Relaxed structures from a DFT study of these cases:
- bis(hexafluoroacetylacetonato)copper adsorbed on amorphous SiO2 with 4.1 OH per nm²
- the reaction O-H* + Cu(hfac)2 → O-Cu(hfac)* + Hhfac (Cu(hfac)2 = bis(hexafluoroacetylacetonato)copper) on amorphous SiO2 with 4.1 OH per nm²

They can include metastable forms and reference structures, such as a clean host or a free molecule. Learned potentials proposed many of the starting structures, and made any amorphous part.

A slab (C10CuF12H26O124Si58, net moment 1 μB), relaxed in r2SCAN+rVV10 with the first 68 atoms held:
231
Lattice="16.9037 0 0 -0.0083 17.1644 0 0 0 32.5" pbc="T T F"
H 10.616 1.342 6
H 2.16 9.924 6
H 2.668 0.668 6.221
H 15.612 7.37 6.189
H 7.798 8.538 6.236
H 11.116 9.25 6.221
H 7.156 15.952 6.189
H 16.246 17.12 6.236
O 8.445 7.943 6.618
O 16.893 16.526 6.618
O 2.127 1.013 6.933
O 10.575 9.595 6.933
O 16.772 5.327 7.092
O 8.316 13.909 7.092
H 2.018 3.974 7.212
H 10.465 12.556 7.212
Si 10.798 1.414 7.449
Si 15.903 6.655 7.436
Si 2.342 9.997 7.449
Si 7.447 15.237 7.436
O 12.301 2.023 7.744
Si 9.534 8.569 7.654
O 3.845 10.606 7.744
Si 1.078 17.151 7.654
H 5.013 0.811 7.884
H 13.46 9.394 7.884
Si 1.007 4.649 8.027
Si 9.455 13.231 8.027
O 9.667 2.399 8.086
O 14.518 6.223 8.148
O 2.218 8.501 8.092
O 1.211 10.981 8.086
O 6.062 14.805 8.148
O 10.665 17.083 8.092
O 10.306 7.273 8.21
O 1.85 15.855 8.21
O 16.693 7.598 8.481
O 8.237 16.18 8.481
O 14.925 2.126 8.704
O 6.469 10.708 8.704
O 0.374 0.865 8.784
O 1.732 5.892 8.81
O 8.822 9.447 8.784
O 10.179 14.474 8.81
O 10.386 4.781 8.875
O 1.93 13.363 8.875
Si 13.327 1.973 9
O 0.263 3.551 8.951
Si 1.32 7.47 8.968
Si 4.871 10.555 9
O 8.71 12.133 8.951
Si 9.767 16.052 8.968
Si 16.445 2.143 9.301
Si 9.608 3.452 9.312
Si 10.824 6.255 9.346
Si 7.989 10.725 9.301
Si 1.152 12.034 9.312
Si 2.368 14.837 9.346
O 13.062 0.506 9.647
O 4.606 9.089 9.647
O 8.096 3.811 9.835
O 16.543 12.393 9.835
O 12.956 3.131 10.101
O 4.5 11.713 10.101
O 10.35 2.717 10.562
O 1.894 11.3 10.562
O 10.039 6.651 10.685
O 1.583 15.233 10.685
Si 5.181 0.865 9.327
Si 13.61 9.455 9.33
O 6.315 1.99 9.454
O 14.745 10.578 9.46
O 12.414 6.215 9.659
Si 14.002 6.533 9.666
O 3.96 14.8 9.662
Si 5.552 15.107 9.672
O 14.184 8.096 9.987
O 5.744 16.672 9.986
O 3.834 1.232 10.153
O 12.256 9.816 10.151
O 1.25 7.872 10.536
O 9.725 16.45 10.541
Si 7.006 2.89 10.571
Si 15.442 11.484 10.568
O 14.899 5.788 10.805
O 6.455 14.367 10.813
O 16.495 1.986 10.904
O 8.036 10.549 10.9
Si 13.217 0.118 11.218
Si 4.747 8.676 11.215
O 5.83 3.746 11.291
O 14.259 12.358 11.261
O 2.12 2.529 11.53
O 6.152 7.959 11.491
O 14.633 16.614 11.503
O 7.915 1.977 11.57
O 16.346 10.579 11.578
O 10.545 11.086 11.589
Si 3.27 1.394 11.664
Si 13.182 3.017 11.704
O 0.171 4.396 11.719
O 3.526 7.759 11.709
Si 11.713 9.967 11.674
Si 4.712 11.579 11.71
O 12.008 16.346 11.734
O 8.607 12.942 11.784
Si 9.469 2.356 11.907
Si 0.577 2.823 11.89
Si 1.003 10.949 11.912
Si 8.992 11.358 11.933
O 14.656 3.54 12.044
Si 15.544 4.889 11.993
Si 1.959 8.103 11.965
O 6.199 12.09 11.993
Si 7.067 13.442 12.003
Si 10.437 16.683 11.966
O 13.121 1.465 12.098
Si 10.065 7.339 12.142
O 4.672 10.023 12.105
Si 1.597 15.935 12.138
O 11.193 8.52 12.226
O 2.725 17.118 12.213
O 8.631 8.021 12.349
O 0.178 16.643 12.371
O 10.198 1.045 12.497
O 1.727 9.634 12.488
O 12.905 10.573 12.628
O 4.44 1.989 12.652
O 12.178 3.792 12.711
Si 13.605 12.048 12.716
O 3.74 12.355 12.749
Si 5.194 3.434 12.755
Si 7.104 7.8 12.785
Si 15.553 16.496 12.825
O 9.378 3.657 12.854
O 0.91 12.254 12.856
O 1.43 7.175 13.173
O 9.923 15.754 13.178
O 10.218 6.178 13.271
O 6.849 6.282 13.285
O 12.525 13.113 13.312
O 1.724 14.778 13.267
O 0.39 2.311 13.4
O 4.155 4.534 13.357
O 8.76 10.785 13.417
O 15.209 15.022 13.392
O 15.49 5.456 13.507
O 6.95 13.974 13.528
O 6.491 3.586 13.737
O 14.885 12.258 13.71
O 15.306 0.546 13.893
O 6.82 8.954 13.9
Si 9.694 4.8 13.955
Si 1.186 13.407 13.961
Si 12.26 3.734 14.359
Si 6.864 5.061 14.353
Si 3.736 12.289 14.406
Si 15.225 13.726 14.366
Si 16.22 1.787 14.476
Si 7.656 10.242 14.468
O 3.488 6.713 14.742
Si 1.944 7.252 14.727
H 4.623 10.271 14.742
O 6.641 11.475 14.707
O 15.257 3.042 14.828
Si 4.131 5.25 14.836
Si 10.29 15.85 14.76
H 11.416 0.785 14.909
H 13.39 1.905 14.906
O 12.472 2.199 14.87
O 10.837 4.22 14.928
O 13.373 4.749 14.889
Si 14.988 4.671 14.862
O 8.381 5.002 14.896
O 3.798 10.741 14.911
O 2.333 12.864 14.941
Si 6.491 13.103 14.851
Si 12.45 13.539 14.903
O 16.757 13.637 14.873
O 4.883 13.253 14.99
H 2.426 9.437 15.136
O 11.436 14.758 15.076
O 10.802 0.131 15.294
O 5.661 5.358 15.401
O 1.823 8.713 15.367
O 13.974 13.946 15.393
O 1.069 6.221 15.635
O 8.954 15.559 15.631
O 0.188 1.307 15.747
F 6.833 0.856 15.801
O 8.363 9.735 15.826
O 11.873 12.336 15.821
O 3.17 4.418 15.86
H 1.582 5.458 15.946
H 3.287 3.476 16.003
H 7.951 14.294 16.011
H 16.411 5.836 16.075
H 12.453 11.618 16.08
O 7.288 13.585 16.143
O 15.563 5.358 16.176
H 8.762 16.223 16.316
H 16.662 0.782 16.425
H 8.787 10.392 16.385
F 15.196 16.398 16.585
F 6.376 2.75 16.754
C 6.956 1.554 16.94
C 8.437 1.665 17.319
H 8.409 3.797 17.338
O 8.987 0.532 17.472
C 9.013 2.914 17.462
F 12.134 4.64 17.603
F 10.116 5.431 17.6
Cu 10.892 0.28 17.695
O 12.777 17.104 17.701
C 10.374 3.056 17.757
C 14.828 15.999 17.827
F 6.274 0.912 17.893
O 11.241 2.156 17.853
F 9.682 13.034 17.898
C 13.296 15.98 17.935
C 10.906 4.465 18.08
F 15.391 14.814 18.053
O 10.452 15.631 18.154
C 12.67 14.786 18.276
C 11.283 14.711 18.362
H 13.265 13.906 18.454
F 15.348 16.883 18.688
C 10.624 13.384 18.776
F 11.507 12.38 18.872
F 10.953 4.6 19.418
F 10.042 13.533 19.974

A slab (C10CuF12H26O124Si58, net moment 1 μB), relaxed in r2SCAN+rVV10 with the first 68 atoms held:
231
Lattice="16.9037 0 0 -0.0083 17.1644 0 0 0 32.5" pbc="T T F"
H 10.616 1.342 6
H 2.16 9.924 6
H 2.668 0.668 6.221
H 15.612 7.37 6.189
H 7.798 8.538 6.236
H 11.116 9.25 6.221
H 7.156 15.952 6.189
H 16.246 17.12 6.236
O 8.445 7.943 6.618
O 16.893 16.526 6.618
O 2.127 1.013 6.933
O 10.575 9.595 6.933
O 16.772 5.327 7.092
O 8.316 13.909 7.092
H 2.018 3.974 7.212
H 10.465 12.556 7.212
Si 10.798 1.414 7.449
Si 15.903 6.655 7.436
Si 2.342 9.997 7.449
Si 7.447 15.237 7.436
O 12.301 2.023 7.744
Si 9.534 8.569 7.654
O 3.845 10.606 7.744
Si 1.078 17.151 7.654
H 5.013 0.811 7.884
H 13.46 9.394 7.884
Si 1.007 4.649 8.027
Si 9.455 13.231 8.027
O 9.667 2.399 8.086
O 14.518 6.223 8.148
O 2.218 8.501 8.092
O 1.211 10.981 8.086
O 6.062 14.805 8.148
O 10.665 17.083 8.092
O 10.306 7.273 8.21
O 1.85 15.855 8.21
O 16.693 7.598 8.481
O 8.237 16.18 8.481
O 14.925 2.126 8.704
O 6.469 10.708 8.704
O 0.374 0.865 8.784
O 1.732 5.892 8.81
O 8.822 9.447 8.784
O 10.179 14.474 8.81
O 10.386 4.781 8.875
O 1.93 13.363 8.875
Si 13.327 1.973 9
O 0.263 3.551 8.951
Si 1.32 7.47 8.968
Si 4.871 10.555 9
O 8.71 12.133 8.951
Si 9.767 16.052 8.968
Si 16.445 2.143 9.301
Si 9.608 3.452 9.312
Si 10.824 6.255 9.346
Si 7.989 10.725 9.301
Si 1.152 12.034 9.312
Si 2.368 14.837 9.346
O 13.062 0.506 9.647
O 4.606 9.089 9.647
O 8.096 3.811 9.835
O 16.543 12.393 9.835
O 12.956 3.131 10.101
O 4.5 11.713 10.101
O 10.35 2.717 10.562
O 1.894 11.3 10.562
O 10.039 6.651 10.685
O 1.583 15.233 10.685
Si 5.176 0.866 9.329
Si 13.624 9.455 9.327
O 14.773 10.564 9.449
O 6.308 1.992 9.459
O 12.414 6.209 9.659
Si 14.002 6.527 9.668
O 3.959 14.801 9.659
Si 5.551 15.107 9.672
O 14.181 8.091 9.991
O 5.74 16.673 9.987
O 12.28 9.848 10.146
O 3.829 1.236 10.156
O 1.257 7.87 10.537
O 9.704 16.458 10.536
Si 7.001 2.896 10.57
Si 15.45 11.474 10.567
O 14.897 5.772 10.805
O 6.447 14.362 10.813
O 16.496 1.982 10.903
O 8.037 10.557 10.903
Si 13.199 0.1 11.217
Si 4.751 8.681 11.216
O 5.824 3.758 11.286
O 14.262 12.336 11.264
O 2.119 2.536 11.549
O 6.164 7.979 11.495
O 14.608 16.583 11.51
O 7.908 1.99 11.578
O 16.355 10.569 11.575
O 10.551 11.104 11.568
Si 3.269 1.399 11.669
Si 13.176 3.007 11.701
O 3.534 7.758 11.714
Si 11.72 9.988 11.663
Si 4.714 11.584 11.708
O 11.977 16.343 11.719
O 0.157 4.378 11.774
O 8.602 12.954 11.774
Si 9.466 2.36 11.909
Si 0.57 2.801 11.911
Si 1.008 10.948 11.911
Si 9 11.374 11.928
O 14.653 3.516 12.043
Si 15.524 4.875 12.005
Si 1.966 8.103 11.966
O 6.191 12.101 12.027
Si 7.066 13.454 12.013
Si 10.406 16.679 11.969
O 13.114 1.452 12.104
Si 10.072 7.356 12.134
O 4.673 10.027 12.102
Si 1.595 15.933 12.14
O 11.202 8.529 12.18
O 2.714 17.125 12.215
O 8.644 8.041 12.363
O 0.164 16.617 12.374
O 10.192 1.049 12.493
O 1.734 9.632 12.491
O 4.449 1.994 12.649
O 12.897 10.581 12.644
O 12.182 3.782 12.718
Si 13.634 12.037 12.734
O 3.716 12.349 12.725
Si 5.198 3.441 12.752
O 9.379 3.674 12.849
Si 7.112 7.859 12.796
O 0.912 12.259 12.844
Si 15.538 16.461 12.825
O 1.434 7.173 13.173
O 9.869 15.752 13.169
O 10.234 6.196 13.269
O 6.846 6.346 13.321
O 12.581 13.121 13.34
O 1.751 14.775 13.264
O 0.384 2.233 13.402
O 4.156 4.527 13.375
O 8.799 10.817 13.42
O 15.219 14.979 13.388
O 15.416 5.452 13.514
O 6.965 14.013 13.527
O 6.508 3.62 13.719
O 14.936 12.226 13.699
O 15.271 0.518 13.887
Si 9.708 4.815 13.943
O 6.828 9.039 13.882
Si 1.215 13.401 13.952
Si 6.872 5.09 14.341
H 13.002 1.568 14.382
Si 12.223 3.664 14.366
Si 3.741 12.272 14.38
Si 15.278 13.684 14.37
Si 16.193 1.75 14.479
Si 7.706 10.296 14.494
Si 1.938 7.236 14.728
H 4.643 10.251 14.735
Si 10.364 15.812 14.732
O 12.331 2.106 14.82
O 15.291 3.041 14.833
O 3.482 6.695 14.753
O 6.754 11.569 14.786
Si 12.538 13.798 14.838
O 11.906 15.269 14.76
O 10.83 4.238 14.936
Si 14.956 4.643 14.871
O 13.341 4.652 14.949
O 8.393 5.045 14.898
Si 4.136 5.239 14.853
F 11.365 8.85 14.913
O 3.818 10.726 14.88
O 2.344 12.834 14.934
Si 6.485 13.186 14.873
O 4.872 13.253 14.941
O 16.802 13.63 14.879
H 10.865 0.825 15.141
H 2.431 9.414 15.149
O 10.254 0.11 15.373
O 5.674 5.354 15.406
O 1.829 8.689 15.387
O 14.061 13.892 15.427
O 1.052 6.193 15.617
O 9.474 14.785 15.625
O 0.142 1.24 15.755
O 8.485 9.841 15.821
O 11.557 12.951 15.827
O 3.209 4.415 15.911
F 13.216 8.409 15.943
H 9.975 14.008 15.922
H 1.565 5.444 15.959
H 11.651 12.004 15.96
H 16.366 5.838 16.068
C 11.899 8.559 16.1
H 7.909 14.363 16.076
H 3.483 3.556 16.242
O 15.505 5.384 16.175
O 7.085 13.852 16.189
F 5.263 8.778 16.284
H 8.286 9.002 16.254
H 16.591 1.011 16.567
O 9.973 7.324 16.603
C 11.233 7.314 16.707
F 11.7 9.625 16.905
O 7.433 7.367 17.206
C 12.029 6.349 17.304
H 13.103 6.45 17.29
Cu 8.809 6.022 17.36
F 12.386 3.064 17.614
C 5.455 8.551 17.596
F 5.3 2.976 17.668
C 6.291 7.275 17.746
O 10.236 4.907 17.943
C 11.454 5.208 17.863
O 7.565 4.7 17.977
F 6.102 9.601 18.106
F 4.26 8.463 18.181
C 12.378 4.123 18.44
C 6.394 4.943 18.357
C 5.73 6.17 18.366
F 13.637 4.547 18.58
C 5.618 3.684 18.778
H 4.727 6.232 18.756
F 4.474 3.974 19.409
F 6.349 2.904 19.564
F 11.938 3.716 19.633

A slab (C10CuF12H26O124Si58, net moment 1 μB), relaxed in r2SCAN+rVV10 with the first 68 atoms held:
231
Lattice="16.9037 0 0 -0.0083 17.1644 0 0 0 32.5" pbc="T T F"
H 10.616 1.342 6
H 2.16 9.924 6
H 2.668 0.668 6.221
H 15.612 7.37 6.189
H 7.798 8.538 6.236
H 11.116 9.25 6.221
H 7.156 15.952 6.189
H 16.246 17.12 6.236
O 8.445 7.943 6.618
O 16.893 16.526 6.618
O 2.127 1.013 6.933
O 10.575 9.595 6.933
O 16.772 5.327 7.092
O 8.316 13.909 7.092
H 2.018 3.974 7.212
H 10.465 12.556 7.212
Si 10.798 1.414 7.449
Si 15.903 6.655 7.436
Si 2.342 9.997 7.449
Si 7.447 15.237 7.436
O 12.301 2.023 7.744
Si 9.534 8.569 7.654
O 3.845 10.606 7.744
Si 1.078 17.151 7.654
H 5.013 0.811 7.884
H 13.46 9.394 7.884
Si 1.007 4.649 8.027
Si 9.455 13.231 8.027
O 9.667 2.399 8.086
O 14.518 6.223 8.148
O 2.218 8.501 8.092
O 1.211 10.981 8.086
O 6.062 14.805 8.148
O 10.665 17.083 8.092
O 10.306 7.273 8.21
O 1.85 15.855 8.21
O 16.693 7.598 8.481
O 8.237 16.18 8.481
O 14.925 2.126 8.704
O 6.469 10.708 8.704
O 0.374 0.865 8.784
O 1.732 5.892 8.81
O 8.822 9.447 8.784
O 10.179 14.474 8.81
O 10.386 4.781 8.875
O 1.93 13.363 8.875
Si 13.327 1.973 9
O 0.263 3.551 8.951
Si 1.32 7.47 8.968
Si 4.871 10.555 9
O 8.71 12.133 8.951
Si 9.767 16.052 8.968
Si 16.445 2.143 9.301
Si 9.608 3.452 9.312
Si 10.824 6.255 9.346
Si 7.989 10.725 9.301
Si 1.152 12.034 9.312
Si 2.368 14.837 9.346
O 13.062 0.506 9.647
O 4.606 9.089 9.647
O 8.096 3.811 9.835
O 16.543 12.393 9.835
O 12.956 3.131 10.101
O 4.5 11.713 10.101
O 10.35 2.717 10.562
O 1.894 11.3 10.562
O 10.039 6.651 10.685
O 1.583 15.233 10.685
Si 5.181 0.864 9.327
Si 13.609 9.455 9.329
O 6.315 1.989 9.454
O 14.742 10.579 9.462
O 12.414 6.214 9.658
Si 14.002 6.534 9.666
O 3.96 14.801 9.662
Si 5.552 15.106 9.672
O 14.185 8.097 9.986
O 5.745 16.671 9.986
O 12.251 9.811 10.146
O 3.834 1.232 10.152
O 1.249 7.872 10.536
O 9.726 16.448 10.542
Si 7.006 2.89 10.57
Si 15.441 11.486 10.569
O 14.898 5.789 10.806
O 6.454 14.365 10.814
O 16.495 1.988 10.904
O 8.035 10.549 10.899
Si 13.22 0.119 11.218
Si 4.745 8.676 11.215
O 5.83 3.745 11.291
O 14.26 12.361 11.262
O 2.121 2.53 11.527
O 6.151 7.957 11.488
O 14.636 16.617 11.506
O 7.915 1.976 11.57
O 16.346 10.58 11.578
O 10.546 11.087 11.586
Si 3.27 1.394 11.662
Si 13.183 3.018 11.703
O 0.17 4.4 11.714
O 3.525 7.758 11.71
Si 11.713 9.967 11.671
Si 4.712 11.579 11.71
O 12.011 16.346 11.733
O 8.607 12.943 11.781
Si 9.469 2.355 11.907
Si 0.578 2.828 11.886
Si 1.002 10.95 11.912
Si 8.995 11.358 11.93
O 14.656 3.542 12.045
Si 15.543 4.891 11.992
Si 1.958 8.103 11.965
O 6.199 12.088 11.996
Si 7.067 13.44 12.003
Si 10.44 16.682 11.966
O 13.121 1.466 12.099
Si 10.064 7.34 12.142
O 4.671 10.022 12.105
Si 1.596 15.936 12.138
O 11.19 8.521 12.224
O 2.726 17.118 12.212
O 8.63 8.019 12.352
O 0.179 16.646 12.372
O 10.197 1.044 12.498
O 1.727 9.634 12.488
O 12.909 10.571 12.616
O 4.439 1.989 12.651
O 12.177 3.793 12.71
Si 13.603 12.046 12.717
O 3.741 12.356 12.749
Si 5.193 3.434 12.754
Si 7.101 7.801 12.783
Si 15.555 16.502 12.829
O 9.377 3.656 12.854
O 0.912 12.254 12.858
O 1.429 7.175 13.173
O 9.934 15.754 13.184
O 10.218 6.177 13.27
O 6.844 6.283 13.286
O 12.518 13.117 13.298
O 1.723 14.779 13.268
O 0.392 2.323 13.398
O 4.154 4.533 13.357
O 8.761 10.788 13.414
O 15.211 15.032 13.403
O 15.492 5.458 13.507
O 6.953 13.972 13.529
O 6.49 3.586 13.737
O 14.884 12.269 13.706
O 15.313 0.555 13.894
O 6.813 8.958 13.894
Si 9.693 4.8 13.953
Si 1.186 13.407 13.963
Si 12.26 3.737 14.357
Si 6.862 5.061 14.352
Si 3.737 12.289 14.406
Si 15.224 13.73 14.371
Si 16.224 1.797 14.475
Si 7.66 10.237 14.463
O 3.487 6.712 14.742
Si 1.942 7.252 14.727
H 4.621 10.269 14.738
O 6.652 11.474 14.719
O 15.258 3.048 14.832
Si 4.129 5.249 14.836
Si 10.307 15.848 14.763
H 11.432 0.787 14.904
H 13.397 1.917 14.916
O 12.476 2.202 14.87
O 10.835 4.219 14.927
Si 14.987 4.677 14.863
O 13.371 4.753 14.888
O 8.38 5.003 14.894
O 3.799 10.74 14.91
O 2.336 12.867 14.941
Si 6.495 13.102 14.853
Si 12.458 13.525 14.888
O 16.758 13.638 14.877
O 4.887 13.249 14.99
H 2.424 9.436 15.135
O 11.449 14.752 15.083
O 10.825 0.128 15.297
O 5.659 5.355 15.402
O 1.823 8.711 15.369
O 13.972 13.954 15.397
O 1.067 6.22 15.634
O 8.973 15.563 15.642
O 0.2 1.324 15.744
O 11.942 12.222 15.698
F 6.822 0.842 15.836
O 8.372 9.71 15.812
O 3.167 4.416 15.858
H 1.58 5.455 15.943
H 3.281 3.474 15.999
H 7.95 14.308 16.006
H 16.406 5.842 16.08
O 7.288 13.598 16.143
O 15.556 5.366 16.179
H 8.885 10.338 16.325
H 8.774 16.239 16.313
H 16.681 0.802 16.428
F 15.211 16.408 16.536
H 12.268 12.043 16.581
F 6.362 2.749 16.762
C 6.953 1.561 16.96
C 8.438 1.689 17.32
H 8.387 3.82 17.343
O 9.001 0.561 17.464
C 9.001 2.943 17.459
F 12.114 4.696 17.594
F 10.09 5.471 17.569
O 12.81 0.005 17.689
Cu 10.909 0.33 17.677
C 10.364 3.1 17.741
O 11.241 2.208 17.828
C 14.862 16.073 17.8
F 6.288 0.93 17.934
F 9.7 13.114 17.9
C 13.331 16.053 17.927
C 10.884 4.514 18.06
F 15.43 14.903 18.081
O 10.486 15.679 18.159
C 12.713 14.854 18.271
C 11.328 14.767 18.355
H 13.32 13.984 18.456
F 15.389 17.003 18.608
F 11.582 12.411 18.714
C 10.686 13.424 18.738
F 10.917 4.655 19.399
F 10.187 13.49 19.976

A slab (C10CuF12H26O124Si58, net moment 1 μB), relaxed in r2SCAN+rVV10 with the first 68 atoms held:
231
Lattice="16.9037 0 0 -0.0083 17.1644 0 0 0 32.5" pbc="T T F"
H 10.616 1.342 6
H 2.16 9.924 6
H 2.668 0.668 6.221
H 15.612 7.37 6.189
H 7.798 8.538 6.236
H 11.116 9.25 6.221
H 7.156 15.952 6.189
H 16.246 17.12 6.236
O 8.445 7.943 6.618
O 16.893 16.526 6.618
O 2.127 1.013 6.933
O 10.575 9.595 6.933
O 16.772 5.327 7.092
O 8.316 13.909 7.092
H 2.018 3.974 7.212
H 10.465 12.556 7.212
Si 10.798 1.414 7.449
Si 15.903 6.655 7.436
Si 2.342 9.997 7.449
Si 7.447 15.237 7.436
O 12.301 2.023 7.744
Si 9.534 8.569 7.654
O 3.845 10.606 7.744
Si 1.078 17.151 7.654
H 5.013 0.811 7.884
H 13.46 9.394 7.884
Si 1.007 4.649 8.027
Si 9.455 13.231 8.027
O 9.667 2.399 8.086
O 14.518 6.223 8.148
O 2.218 8.501 8.092
O 1.211 10.981 8.086
O 6.062 14.805 8.148
O 10.665 17.083 8.092
O 10.306 7.273 8.21
O 1.85 15.855 8.21
O 16.693 7.598 8.481
O 8.237 16.18 8.481
O 14.925 2.126 8.704
O 6.469 10.708 8.704
O 0.374 0.865 8.784
O 1.732 5.892 8.81
O 8.822 9.447 8.784
O 10.179 14.474 8.81
O 10.386 4.781 8.875
O 1.93 13.363 8.875
Si 13.327 1.973 9
O 0.263 3.551 8.951
Si 1.32 7.47 8.968
Si 4.871 10.555 9
O 8.71 12.133 8.951
Si 9.767 16.052 8.968
Si 16.445 2.143 9.301
Si 9.608 3.452 9.312
Si 10.824 6.255 9.346
Si 7.989 10.725 9.301
Si 1.152 12.034 9.312
Si 2.368 14.837 9.346
O 13.062 0.506 9.647
O 4.606 9.089 9.647
O 8.096 3.811 9.835
O 16.543 12.393 9.835
O 12.956 3.131 10.101
O 4.5 11.713 10.101
O 10.35 2.717 10.562
O 1.894 11.3 10.562
O 10.039 6.651 10.685
O 1.583 15.233 10.685
Si 5.177 0.865 9.33
Si 13.621 9.454 9.33
O 6.318 1.983 9.457
O 14.754 10.577 9.459
O 12.416 6.215 9.662
Si 14.005 6.53 9.666
O 3.959 14.796 9.659
Si 5.549 15.105 9.67
O 14.192 8.093 9.987
O 5.737 16.67 9.989
O 3.834 1.239 10.161
O 12.274 9.819 10.159
O 1.251 7.87 10.537
O 9.704 16.458 10.534
Si 7.004 2.893 10.569
Si 15.448 11.48 10.573
O 14.917 5.781 10.793
O 6.442 14.354 10.811
O 16.492 1.974 10.902
O 8.034 10.559 10.902
Si 13.206 0.097 11.216
Si 4.744 8.679 11.215
O 5.82 3.756 11.271
O 14.27 12.343 11.284
O 6.156 7.982 11.504
O 10.554 11.112 11.547
O 14.613 16.569 11.495
O 7.91 1.991 11.581
O 2.108 2.512 11.565
O 16.355 10.568 11.574
Si 3.273 1.391 11.676
Si 13.178 3.002 11.703
O 3.527 7.758 11.715
Si 11.712 9.985 11.671
Si 4.716 11.585 11.705
O 11.981 16.341 11.715
O 0.166 4.362 11.788
O 8.601 12.955 11.779
Si 9.469 2.361 11.913
Si 0.559 2.777 11.928
Si 1.007 10.949 11.91
Si 9.007 11.378 11.914
O 14.659 3.518 12.007
Si 15.533 4.87 11.984
Si 1.959 8.105 11.965
O 6.194 12.095 12.036
Si 7.064 13.454 12.014
Si 10.411 16.68 11.963
O 13.125 1.448 12.106
Si 10.056 7.348 12.142
O 4.665 10.027 12.103
Si 1.611 15.922 12.144
O 11.174 8.541 12.218
O 2.736 17.109 12.22
O 8.622 8.026 12.372
O 0.18 16.608 12.361
O 10.198 1.047 12.489
O 1.737 9.635 12.489
O 4.444 2.004 12.653
Si 5.188 3.456 12.738
O 12.205 3.783 12.737
O 12.881 10.593 12.652
Si 13.631 12.044 12.75
O 3.721 12.349 12.725
Si 7.091 7.863 12.816
O 0.914 12.257 12.846
Si 15.554 16.429 12.802
O 9.391 3.665 12.86
O 1.421 7.184 13.177
O 9.868 15.746 13.158
O 4.141 4.555 13.332
O 10.215 6.187 13.268
O 12.587 13.142 13.348
O 1.768 14.764 13.271
O 15.255 14.931 13.333
O 0.362 2.206 13.417
O 6.787 6.375 13.374
O 8.821 10.803 13.404
O 15.402 5.445 13.497
O 6.958 14.02 13.525
O 6.486 3.635 13.712
O 14.926 12.21 13.729
O 15.291 0.457 13.881
O 6.81 9.073 13.883
Si 9.682 4.815 13.963
Si 1.227 13.391 13.961
Si 12.212 3.688 14.386
Si 6.839 5.095 14.372
Si 3.753 12.254 14.378
Si 15.294 13.678 14.367
H 13.034 1.604 14.523
Si 16.158 1.713 14.489
H 4.59 10.181 14.48
Si 7.719 10.316 14.473
O 15.179 2.98 14.73
Si 1.934 7.276 14.73
Si 10.357 15.828 14.721
Si 14.941 4.589 14.815
Si 4.099 5.247 14.821
O 3.472 6.722 14.75
O 6.79 11.588 14.807
Si 12.556 13.845 14.836
O 11.908 15.309 14.754
O 12.305 2.134 14.867
O 10.817 4.251 14.949
O 8.363 5.038 14.888
O 3.866 10.697 14.853
O 2.353 12.803 14.938
O 4.876 13.238 14.95
Si 6.488 13.203 14.878
O 16.814 13.619 14.887
O 13.337 4.675 14.981
H 10.832 0.843 15.115
H 2.435 9.452 15.144
O 10.215 0.132 15.342
O 5.617 5.324 15.424
O 1.823 8.734 15.372
O 14.08 13.941 15.416
O 9.479 14.797 15.621
O 1.053 6.252 15.653
O 0.025 1.291 15.834
O 3.093 4.415 15.8
O 8.564 9.815 15.758
O 11.584 13.004 15.842
H 3.162 3.463 15.921
H 1.571 5.466 15.905
H 9.993 14.032 15.929
H 16.451 5.765 15.963
H 11.711 12.064 15.988
O 15.65 5.205 16.12
H 7.913 14.385 16.074
O 7.084 13.881 16.189
F 13.985 0.336 16.466
H 8.098 9.582 16.562
H 16.565 1.57 16.683
F 2.665 2.229 17.531
F 11.516 6.291 17.46
F 12.126 0.402 17.579
C 13.415 0.736 17.619
C 13.641 2.24 17.83
O 14.866 2.553 17.827
H 11.553 2.668 17.932
C 12.548 3.074 18.012
Cu 15.553 4.309 18.24
F 10.334 4.65 18.238
O 0.366 3.431 18.253
C 12.721 4.435 18.275
O 13.795 5.062 18.439
C 11.476 5.332 18.392
F 0.411 8.487 18.466
F 13.995 0.051 18.612
C 2.627 2.987 18.647
C 1.452 3.976 18.59
F 3.812 3.591 18.767
O 16.291 5.981 18.848
C 1.673 5.303 18.935
C 0.609 6.206 19.024
H 2.673 5.638 19.151
C 0.905 7.669 19.396
F 2.219 7.91 19.51
F 11.447 5.921 19.594
F 2.469 2.162 19.686
F 0.328 7.965 20.568
